First-principles data

brookite TiO2 was studied in HSE06+D3, where its formation energy equals -3.19 eV per atom. Experimentally, it has a formation enthalpy of -941.8 kJ/mol, or -3.254 eV/atom (brookite, 298 K).

Hf3TiC4 [Pm-3m] was studied in r2SCAN, where its calculated band gap equals 0.00 eV.

BaSi [Cmcm] was studied in r²SCAN+rVV10, where its magnetic moment equals 0.00 μB per atom.

Within Boltzmann equation in r²SCAN, NaInS2 [R-3m] is found to have a share of the lattice thermal conductivity that is tunnelling between modes at 300 K by the Boltzmann equation in r2SCAN of 5.91 %, a ratio of the best direction's lattice thermal conductivity to the worst's at 300 K by the Boltzmann equation in r2SCAN of 1.78, a lattice thermal conductivity in its worst direction at 300 K by the Boltzmann equation in r2SCAN of 1.89 W/(m K), a mean width of the phonons, as a share of their frequency, at 300 K by the Boltzmann equation in r2SCAN of 3.71 % and a mean lattice thermal conductivity at 300 K by the Boltzmann equation in r2SCAN of 2.87 W/(m K).

TiCo6Ge6 [P6/mmm] was studied in r²SCAN+DMFT at 600 K with a fixed double counting (remark: with mostly assumed scattering), where its paramagnet's electronic thermal conductivity at 600 K by DMFT equals 20.6 W/(m K).

NiSeO4 [Cmcm] was studied in Boltzmann equation in r²SCAN+U, where its share of the lattice thermal conductivity that is tunnelling between modes at 300 K by the Boltzmann equation in r2SCAN+U equals 2.25 % and its mean width of the phonons, as a share of their frequency, in r2SCAN+U at 300 K equals 1.6 %.

Within r²SCAN+U, BaCr2O4 [Pmmn] is found to have a free path beyond which half of the heat is carried at 300 K by the Boltzmann equation in r2SCAN+U of 25.3 nm and a share of the heat-carrying phonons' scattering that is by four-phonon collisions at 300 K by the Boltzmann equation in r2SCAN+U of 3.4 %.

Within strained cells' levels (r²SCAN, without spin-orbit coupling), InTe [P63/mmc] (temperature: 600, bands: hse06, carriers: holes, doping: 19) is found to have a holes' deformation potential of 2.5 eV.

CuFe2V3O12 [P-1] was studied in r²SCAN+U, where its largest atomic moment equals 3.94 μB, its magnetisation equals 0.00 T and its lead of parallel spins over the best other order equals -6 meV per magnetic atom.

TiFe14Al [Cmmm] was studied in r2SCAN, where its formation energy equals -0.08 eV per atom.

Within r²SCAN+U, Ca3LaCr2Ti2O12 [P1] is found to have a density of 4.83 g/cm³ and an energy above competing phases of 14 meV/atom.

MgZnTe2 [P-4m2] (temperature: 300) was studied in HSE06, where its lattice thermal conductivity in its best direction at 300 K by the Boltzmann equation in HSE06 equals 12.25 W/(m K), its mean lattice thermal conductivity with one isotope of each element at 300 K by the Boltzmann equation in HSE06 equals 12.16 W/(m K), its share of the heat-carrying phonons' scattering that is by four-phonon collisions at 300 K by the Boltzmann equation in HSE06 equals 18.8 %, its free path beyond which half of the heat is carried at 300 K by the Boltzmann equation in HSE06 equals 207.2 nm, its lattice thermal conductivity along a at 300 K by the Boltzmann equation in HSE06 equals 12.25 W/(m K) and its lattice thermal conductivity along b at 300 K by the Boltzmann equation in HSE06 equals 12.25 W/(m K).

ZrWRe [Imma] was studied in r2SCAN, where its formation energy equals -0.29 eV per atom.

Within HSE06, LuTaO4 [P2/c] is found to have a calculated least direct gap of 6.16 eV, a density of 9.39 g/cm³ and an energy above competing phases of -60 meV/atom. Measurements on LuTaO4 (phase not stated) find a density of 9.75 g/cm³.

Within r²SCAN+rVV10, Ca5In2Sb6 [Pbam] is found to have a lattice thermal conductivity in its best direction at 300 K by the Boltzmann equation in r2SCAN of 2.03 W/(m K).

Mg2GeSe4 [Pnma] was studied in r²SCAN+rVV10, where its formation energy equals -0.99 eV per atom.

Within perturbation theory (r²SCAN), Cu3Mg2SbO6 [R-3c] is found to have an electronic permittivity, as AMSET was given it of 4.9.

The (101) surface of Cu2ZnSiTeSe3 [P1] was studied in r2SCAN, where its surface energy equals 0.41 J/m².

Within r2SCAN, La5AsS4 [I4/mmm] is found to have a phonon-limited resistivity at 300 K of 21.7 μΩ cm.

Within r²SCAN with the gap of HSE06, with independent particles, ZnNi2O4 [I41/a] is found to have a film's extinction coefficient k at 248 nm of 1.42 and a film's refractive index n at 248 nm of 2.33.

Within r2SCAN, CdInPS [Pmn21] is found to have a magnetic moment of 0.00 μB per atom.

Ba2CdGe3 [Fmmm] was studied in r2SCAN, where its formation energy equals -0.57 eV per atom.

Within G0W0@r²SCAN (with r²SCAN's spin-orbit coupling added), MgCdZn2Se4 [I-42m] is found to have a calculated least direct gap by G0W0 with spin-orbit coupling of 2.70 eV and a calculated excess of the least direct gap over the band gap by G0W0 with spin-orbit coupling of 0.00 eV.

Within Boltzmann equation in r²SCAN+rVV10, Cd3MnTe4 [Pmm2] is found to have a share of the lattice thermal conductivity that is tunnelling between modes at 300 K by the Boltzmann equation in r2SCAN of 2.33 % and a mean width of the phonons, as a share of their frequency, at 300 K by the Boltzmann equation in r2SCAN of 2.14 %.

Within r²SCAN+rVV10, Hg5Te4Se [R3m] is found to have a bulk modulus of 45 GPa.

Within Boltzmann equation in the hybrid HSE06, wurtz-stannite Cu2ZnSiS4 (temperature: 300) is found to have a mean lattice thermal conductivity at 300 K by the Boltzmann equation in HSE06 of 6.21 W/(m K), a lattice thermal conductivity in its worst direction at 300 K by the Boltzmann equation in HSE06 of 5.24 W/(m K), a ratio of the best direction's lattice thermal conductivity to the worst's at 300 K by the Boltzmann equation in HSE06 of 1.31, a mean width of the phonons, as a share of their frequency, at 300 K by the Boltzmann equation in HSE06 of 2.64 % and a share of the lattice thermal conductivity that is tunnelling between modes at 300 K by the Boltzmann equation in HSE06 of 2.50 %.

Within r²SCANh, perovskite BiInO3 [Pna21] is found to have a calculated least direct gap of 4.33 eV, a calculated band gap with spin-orbit coupling of 3.78 eV and a density of 8.79 g/cm³.

Within Meep, on r²SCAN+rVV10, 1T-TaSe2 [P-3m1] is found to have a wire-grid extinction ratio at 365 nm of 9.9 dB and a wire-grid transmittance at 365 nm of 77 %.

Within LDA, pilsenite (Bi4Te3) [R-3m] is found to have a magnetic moment of 0.00 μB per atom.

Ag2SiP2 [I-42d] (temperature: 300) was studied in HSE06, where its lattice thermal conductivity in its best direction at 300 K by the Boltzmann equation in HSE06 equals 1.21 W/(m K), its mean lattice thermal conductivity with one isotope of each element at 300 K by the Boltzmann equation in HSE06 equals 1.18 W/(m K), its share of the heat-carrying phonons' scattering that is by four-phonon collisions at 300 K by the Boltzmann equation in HSE06 equals 31.1 %, its free path beyond which half of the heat is carried at 300 K by the Boltzmann equation in HSE06 equals 13.5 nm, its lattice thermal conductivity along a at 300 K by the Boltzmann equation in HSE06 equals 1.21 W/(m K) and its lattice thermal conductivity along b at 300 K by the Boltzmann equation in HSE06 equals 1.21 W/(m K).

The (10-1) surface of YV3O9 [P21/m] was studied in r2SCAN, where its surface energy equals 0.51 J/m².

K2LiAlAs2 [Ibam] was studied in an optimally tuned hybrid (PBE-based, with a spin-orbit correction), where its calculated excess of the least direct gap over the band gap, by the optimally tuned hybrid equals 0.05 eV.